MACE-MPA-0 (machine-learned potential) gives UAs (space group Pm-3m) a polycrystalline P-wave velocity of 3.387 km s⁻¹, a shear sound speed (polycrystalline) of 1.500 km s⁻¹ and a Debye characteristic temperature from elastic data of 181.9 K.
MACE-MPA-0 (machine-learned potential) gives InBaO3 (space group #221) a polycrystalline P-wave velocity of 5.049 km s⁻¹, a shear sound speed (polycrystalline) of 2.609 km s⁻¹ and a Debye characteristic temperature from elastic data of 347.5 K.
Measurements on NbSi2 (P6222) find a Debye temperature of 608 K (calorimetric, low-temperature specific heat). DFT (r2SCAN) predicts that C11b NbSi2 (space group I4/mmm) has a polycrystalline P-wave velocity of 8.066 km s⁻¹, a shear sound speed (polycrystalline) of 5.002 km s⁻¹ and a Debye characteristic temperature from elastic data of 670.9 K.
PET-OMat-S (machine-learned potential) predicts that TaW2 (space group Fd-3m) has a polycrystalline P-wave velocity of 4.563 km s⁻¹, a shear sound speed (polycrystalline) of 2.244 km s⁻¹ and a Debye characteristic temperature from elastic data of 288.6 K.